formula  space group  system  functional  result
HfIr₄Ti₃Y₂  C222  +1.6% uniaxial strain along [100]  r²SCAN+SOC  cell volume per atom 19.9 Å³ per atom
LaLuO₈Ta₂  C2  -  r²SCAN  formation enthalpy -3.50 eV per atom
Ba4N2FI  R-3m  -  HSE  Debye temperature from elastic constants 211.6 K
GeNiTa  P6̄2m  -  LDA  cell volume per atom 13.7 Å³ per atom